* PdAg₅ (Cmmm): r2SCAN meta-GGA density of states within about 0.2 eV of the Fermi level 0.249 states/eV per atom